| Formula | Space group | System | Theory | Remark | Result |
|---|---|---|---|---|---|
| Mg14ZnGa intermetallic | No. 187 | neutral missing magnesium atom (next to 1 Ga, 10 Mg and 1 Zn), supercell of 48 atoms | DFT (PBEsol) | doubtful | D(E) averaged from about 0.4 eV below to about 0.4 eV above EF 0.364 states/eV per atom |
| HfPt4Ni3 intermetallic | No. 12 | iron substitutional on nickel (next to 4 Ni and 8 Pt), substitution level 1/12 | DFT (r2SCAN) | - | D(E) averaged from about 0.4 eV below to about 0.4 eV above EF 0.707 states/eV per atom; electron spin polarization in an energy window around EF -41.56 %; total magnetic moment per cell 13.73 μ_B; largest local magnetic moment (spin contribution) 3.466 μ_B |
| Ti4SbN2S | No. 187 | neutral missing antimony atom, supercell of 32 atoms | DFT (PBEsol) | - | D(E) averaged from about 0.4 eV below to about 0.4 eV above EF 0.550 states/eV per atom |
| Zr6PtIn intermetallic | No. 200 | tungsten substitutional on zirconium, substitution level 1/24 | DFT (PBEsol) | - | D(E) averaged from about 0.4 eV below to about 0.4 eV above EF 0.947 states/eV per atom |